DFT results

α-cristobalite SiO2(101) with a single-silanol density of 4.9 nm⁻², band of the O-H stretch of weakly hydrogen-bonded OH bonded to Si (one mode per cell) at the reacting site before the step O-HfCl3* + NH3 → O-HfCl2(NH2)* + HCl (earlier: HfCl4 binds at O-H and loses Cl as HCl), cell area 1.6 nm² / rev-vdW-DF2 (remark: not checked against measurements) / per-cell infrared absorption intensity for light polarized normal to the surface 1.9 km/mol